| compound | symmetry | system | theory | result |
|---|---|---|---|---|
| MgZn2Se3 | I-4m2 | (100) surface, 10.1 Å film | HSE06 | average nearest-neighbor distance 2.454 Å; vertical distance between the film's topmost and bottommost nuclei 8.527 Å; minimum nearest-neighbour distance 2.403 Å |
| CoSeBr | Pmmn | sheet, 2 layers | r²SCAN+rVV10 | average nearest-neighbor distance 2.361 Å; distance between the outermost atomic planes 13.16 Å; mean layer spacing 7.728 Å |
| In₃Te₂ | - | thin (11-20)-oriented layer, thickness of about 9 Å, with substitution of the outermost In by Sc | GGA-PBEsol | average nearest-neighbor distance 2.926 Å; distance between the outermost atomic planes 7.034 Å; distance from a substituted site to the nearest host atom in the film 2.833 Å |
| ordered Ta₀.₅Nb₀.₅NiAl₂ | No. 8 | (010) surface plane, 7.5 Å thin film | r²SCAN | average nearest-neighbor distance 2.483 Å; vertical distance between the film's topmost and bottommost nuclei 6.151 Å; minimum nearest-neighbour distance 2.381 Å |